Simulation summary

At the r2SCAN level, SnMg2GeO6 (space group No. 146) shows an a of 5.113 Å, a lattice parameter c of 13.75 Å, a mass density of 5.376 g/cm³ and an average nearest-neighbor distance of 1.948 Å.
At the PBE level, Zn2CdMgO4 (space group No. 38) shows an a of 3.355 Å, a lattice parameter b of 7.994 Å, a lattice parameter c of 8.369 Å, a mass density of 4.905 g/cm³, an average nearest-neighbor distance of 2.015 Å and a shortest Cd–neighbor distance in the first coordination shell of 2.149 Å.
At the PBEsol level, CsLiO (space group Cmcm) (remark: doubtful) shows an a of 5.309 Å, a lattice parameter b of 10.79 Å and a lattice parameter c of 5.300 Å.
Experiment gives SiC (3C, F-43m) a Debye temperature of 1200 K (300 K). Experiment gives SiC (phase not stated) a Poisson's ratio of 0.17 (single crystal), a Vickers hardness of 2600 kgf/mm², a longitudinal speed of sound of 11.6 km/s and a transverse speed of sound of 7.43 km/s (ultrasonic). According to GFN1-xTB (tight binding), 2H-SiC has a C44 of 107.4 GPa, a Poisson's ratio (Voigt–Reuss–Hill average) of 0.231, a hardness (Vickers, empirical estimate) of 20.07 GPa, a longitudinal acoustic velocity (polycrystalline average) of 11.37 km/s, a transverse sound velocity v_t of the polycrystalline aggregate of 6.721 km/s and an elastic Debye temperature θ_D of 987.4 K.
At the PBEsol level, Ni2Co2WSi7 (space group No. 160) (ε_biax = -0.5% in the (0001) plane) shows a lattice strain Δd/d_0 of the (0001) planes of 0.389 %.
At the r2SCAN level, Ru2TaTi (space group No. 225) (12 GPa) (remark: without LO-TO splitting) shows a highest phonon wavenumber at q = 0 (without LO–TO splitting) of 243 cm⁻¹.
At the PBE0@PBE level, W4Se7Te (space group P3m1) (+3% biaxial strain in the (0001) plane) shows a calculated band gap of 1.52 eV.
At the PET-MAD-S 1.6 (machine-learned potential) level, Al2CuRu (space group No. 65) (ε_biax = -0.5% in the (100) plane) shows a V/N of 13.0 Å³ per atom.